r²SCAN predicts that the (001) surface of L10 CuAu in P4/mmm (ending in half a plane of Au over Cu) has a surface energy of 1.43 J/m^2.

r2SCAN+rVV10 with HSE06 band edges gives H vacancy in C2H9BKN in P21/c (site 4e at 0.1 0.54 0.23) (remark: further charges may be stable) an emission bandwidth at 300 K for electron capture by a center of charge +1 of 0.65 eV.